DFT results

Crystal	Symmetry	System	Functional	Result
cubic Cs2RbRhCl6	Fm-3m	-	GGA-PBEsol	mean electronic relative permittivity 3.172; long-wavelength refractive index (mean over directions) 1.781; birefringence (extraordinary less ordinary index) 0.000
Ca2AlNbO6	I4/m	on the lattice of Sr2AlNbO6	Hartree-Fock	calculated smallest direct gap 13.33 eV
LiF	Fm-3m	+0.8% biaxial strain in the (110) plane	GGA-PBEsol	energy relative to the unstrained cell 0.174 meV/atom; mean in-plane stress, positive in tension 1.321 GPa
LiGaSeS	I212121	-	QSGW	calculated smallest direct gap 4.731 eV